Calculated properties

DFT-HSE06 run on CuHgF5 [C2/m], Cd substituting for Hg, 1 in 4 (remark: doubtful: the cell isn't fully relaxed) finished: substitution energy E_sub = -2.49 eV
DFT-HSE06 run on Ca2SnGeSe4 [P2/m, #10], Li substitutional on Ge, 1 out of 4 finished: substitution energy E_sub = -1.69 eV
PET-OMat-S (machine-learned potential) run on ScTi2Ru3 [P4/mmm, #123], Ni substitutional on Ru (next to 6 Ru and 8 Ti), 1 out of 12 finished: substitution energy E_sub = 0.65 eV
SevenNet-0 (machine-learned potential) run on Na2LiTlCl6 [R3, #146], Ag substitutional on Na (site 1 of 2), 1 out of 6 finished: substitution energy E_sub = 2.64 eV